1. Ag3PdAl3 in I4mm, no. 107: DFT-PBEsol (remark: doubtful: the cell and its end members may not have kept one structure) energy of mixing ΔE_mix (reference states: Ag4Al3 and Pd4Al3, both in space group Immm) -34.36 meV atom⁻¹